Simulation summary

Formula  Space group  Case  Method  Remark  Result
PbCrS2  No. 166  -  PBEsol+DMFT  -  largest paramagnetic-state d-shell local moment at long times 3.005 μ_B; max. instantaneous d moment 3.243 μ_B
V2ZrTaN4  No. 25  -  PBEsol+DMFT  -  largest paramagnetic-state d-shell local moment at long times 0.401 μ_B; max. instantaneous d moment 1.734 μ_B; m*/m_band 1.328
MgTa2Ti  P4/mmm  -  PBEsol+DMFT  -  largest paramagnetic-state d-shell local moment at long times 0.211 μ_B; max. instantaneous d moment 1.615 μ_B; m*/m_band 1.086
Mn2Ge  No. 194  +4.5% shear strain between [0001] and [11-20]  PBEsol+DMFT  -  largest paramagnetic-state d-shell local moment at long times 3.211 μ_B; max. instantaneous d moment 3.441 μ_B
VTa5CN2  No. 156  -  PBEsol+DMFT  -  largest paramagnetic-state d-shell local moment at long times 0.217 μ_B; max. instantaneous d moment 1.845 μ_B; m*/m_band 1.098
Y2Ni2Te  P-6m2  -2% biaxial strain in the (0001) plane  PBEsol+DMFT  -  largest paramagnetic-state d-shell local moment at long times 0.110 μ_B; max. instantaneous d moment 1.012 μ_B; m*/m_band 1.231
GaZnTiCa  No. 216  -  PBEsol+DMFT  -  largest paramagnetic-state d-shell local moment at long times 1.039 μ_B; max. instantaneous d moment 1.952 μ_B; m*/m_band 1.886
PdRh  No. 187  -  PBEsol+DMFT  -  largest paramagnetic-state d-shell local moment at long times 0.293 μ_B; max. instantaneous d moment 1.320 μ_B; m*/m_band 1.322
VHf3Si2  No. 65  -  PBEsol+DMFT  -  largest paramagnetic-state d-shell local moment at long times 0.313 μ_B; max. instantaneous d moment 1.834 μ_B; m*/m_band 1.129
V2Ba2Se2OF2  No. 139  +1.5% uniaxial strain along [100], other dimensions held  PBEsol+DMFT  not the ground state  largest paramagnetic-state d-shell local moment at long times 2.918 μ_B; max. instantaneous d moment 3.018 μ_B
TiHfBS  No. 164  -  PBEsol+DMFT  -  largest paramagnetic-state d-shell local moment at long times 0.125 μ_B; max. instantaneous d moment 1.559 μ_B; m*/m_band 1.109
fluorite-type NiSi2  -  -  PBEsol+DMFT  -  largest paramagnetic-state d-shell local moment at long times 0.023 μ_B; max. instantaneous d moment 0.972 μ_B; m*/m_band 1.061
TiTeSe2S2  No. 2  on the lattice of HfTeSe2S2  PBEsol+DMFT  -  largest paramagnetic-state d-shell local moment at long times 0.082 μ_B; max. instantaneous d moment 1.460 μ_B
SrPdIrGe2  I-4m2  -  PBEsol+DMFT  -  largest paramagnetic-state d-shell local moment at long times 0.029 μ_B; max. instantaneous d moment 0.735 μ_B; m*/m_band 1.008
V2Al  I4/mmm  -  PBEsol+DMFT  -  largest paramagnetic-state d-shell local moment at long times 0.278 μ_B; max. instantaneous d moment 1.910 μ_B; m*/m_band 1.348
CsCl-type MnNi  -  +1.6% uniaxial strain along [110], other dimensions held  PBEsol+DMFT  -  largest paramagnetic-state d-shell local moment at long times 3.660 μ_B; max. instantaneous d moment 3.788 μ_B
PdFe4Cr  No. 216  -  PBEsol+DMFT  -  largest paramagnetic-state d-shell local moment at long times 4.078 μ_B; max. instantaneous d moment 4.216 μ_B
gamma-TiAl  P4/mmm  -  PBEsol+DMFT  -  largest paramagnetic-state d-shell local moment at long times 0.319 μ_B; max. instantaneous d moment 1.660 μ_B; m*/m_band 1.309
delafossite PdCoO2  R-3m  at 2.5 GPa  PBEsol+DMFT  -  largest paramagnetic-state d-shell local moment at long times 0.057 μ_B; max. instantaneous d moment 1.029 μ_B; m*/m_band 1.218
PdIr2La2  No. 12  -  PBEsol+DMFT  -  largest paramagnetic-state d-shell local moment at long times 0.036 μ_B; max. instantaneous d moment 0.775 μ_B; m*/m_band 1.010
GaRh2Mg  No. 225  -  PBEsol+DMFT  -  largest paramagnetic-state d-shell local moment at long times 0.005 μ_B; max. instantaneous d moment 1.096 μ_B; m*/m_band 1.111
HfTiNS  R3m  -  PBEsol+DMFT  -  largest paramagnetic-state d-shell local moment at long times 0.255 μ_B; max. instantaneous d moment 1.559 μ_B; m*/m_band 1.237
Hf4PtPd  P4/mmm  -  PBEsol+DMFT  -  largest paramagnetic-state d-shell local moment at long times 0.015 μ_B; max. instantaneous d moment 0.808 μ_B; m*/m_band 1.004
NbAgCo3Ni  R3m  +1.5% biaxial strain in the (0001) plane  PBEsol+DMFT  -  largest paramagnetic-state d-shell local moment at long times 0.533 μ_B; max. instantaneous d moment 1.777 μ_B; m*/m_band 1.851
cubic BaFeO3  Pm-3m  -  PBEsol+DMFT  -  largest paramagnetic-state d-shell local moment at long times 3.808 μ_B; max. instantaneous d moment 3.964 μ_B
Ni4MgSb  No. 216  -  PBEsol+DMFT  -  largest paramagnetic-state d-shell local moment at long times 0.140 μ_B; max. instantaneous d moment 0.986 μ_B; m*/m_band 1.608
HfZr2Ti3Al6  C2/m  -  PBEsol+DMFT  -  largest paramagnetic-state d-shell local moment at long times 0.317 μ_B; max. instantaneous d moment 1.649 μ_B; m*/m_band 1.201
V2ScN  No. 65  -  PBEsol+DMFT  -  largest paramagnetic-state d-shell local moment at long times 0.295 μ_B; max. instantaneous d moment 1.862 μ_B; m*/m_band 1.300
theta-MnN  -  -1.5% uniaxial strain along [110]  PBEsol+DMFT  -  largest paramagnetic-state d-shell local moment at long times 3.690 μ_B; max. instantaneous d moment 3.870 μ_B
AlNiRuMg  No. 216  -  PBEsol+DMFT  -  largest paramagnetic-state d-shell local moment at long times 0.079 μ_B; max. instantaneous d moment 1.328 μ_B; m*/m_band 1.230
Heusler GaMnCo2  -  +1.6% uniaxial strain along [110]  PBEsol+DMFT  -  largest paramagnetic-state d-shell local moment at long times 3.292 μ_B; max. instantaneous d moment 3.504 μ_B
VReS3Te  P3m1  -  PBEsol+DMFT  -  largest paramagnetic-state d-shell local moment at long times 0.418 μ_B; max. instantaneous d moment 1.831 μ_B; m*/m_band 1.194